Calculated properties

(100) Pd3Ag4 surface in Immm, no. 71, film thickness 4.2 Å by r2SCAN+D3(BJ)-ATM (remark: doubtful) → near-Fermi-level density of states (DOS, window half-width ≈ 0.2 eV) 0.456 states/eV per atom
L12 Pt3Sn in Pm-3m, (311) surface, 4.8 Å film by DFT-LDA → near-Fermi-level density of states (DOS, window half-width ≈ 0.2 eV) 0.712 states/eV per atom
(100) Co2PdNi3 surface in C2/m, no. 12, film thickness 8.2 Å by r²SCAN → near-Fermi-level density of states (DOS, window half-width ≈ 0.2 eV) 0.997 states/eV per atom, spin polarization near the Fermi level -68.02 %, highest spin moment of any atom 2.081 μB
Mg5PdAg4 in P4/mmm, no. 123 by HSE → near-Fermi-level density of states (DOS, window half-width ≈ 0.2 eV) 0.274 states/eV per atom
Sc6Zr2Ag, (10-10)-oriented film, thickness: approx. 15 Å, indexing: ordered cell, substitution: Y for outermost Sc by r²SCAN → near-Fermi-level density of states (DOS, window half-width ≈ 0.2 eV) 1.272 states/eV per atom
Ir2Ni5Ga in Fmmm, no. 69 by HSE → near-Fermi-level density of states (DOS, window half-width ≈ 0.2 eV) 0.737 states/eV per atom
(100) YCo2Si2 surface in I4/mmm, no. 139, film thickness 5.7 Å by SCAN+rVV10 (remark: doubtful) → near-Fermi-level density of states (DOS, window half-width ≈ 0.2 eV) 0.733 states/eV per atom
(110) BaCd2 surface in Imma, no. 74, film thickness 11.0 Å by PBEsol+D3(BJ) → near-Fermi-level density of states (DOS, window half-width ≈ 0.2 eV) 0.837 states/eV per atom